DFT results

compound; symmetry; system; method; remark; result
CaPbO3; Pnma; compare: elements; BEEF-vdW; -; "BEEF-vdW formation energy -1.769 eV atom⁻¹; BEEF-vdW ensemble standard deviation of the formation energy 0.252 eV atom⁻¹"
ordered ZnGeSb0.5P1.5; C2; -; r²SCAN; -; formation energy -0.2 eV atom⁻¹
Ti2NbPd; Fm-3m; -; r²SCAN; the magnetic order is undecided; total magnetic moment per atom 0.0 Bohr magnetons per atom
Ag2HgGeSe2S2; Pc; -; r²SCAN; -; average volume per atom 25 Å³ per atom
BaNd2S4; Pnma; -; HSE06; 4f levels left out; "theoretical minimum direct band gap 2.47 eV; theoretical E_gap with SO coupling 2.45 eV"
CuCdF4; I4/mcm; (100)-oriented surface; r2SCAN+U+rVV10; -; valence band maximum below the vacuum level 8.7 eV
Ba3H2As4O14; C2/c; -; r²SCAN; -; "ρ 4.48 g/cm3; energy above the convex hull of competing phases 9 meV atom⁻¹; cohesive energy 4.67 eV atom⁻¹"
RaAg2GeS4; I-42m; -; HSE06; -; theoretical minimum direct band gap 2.38 eV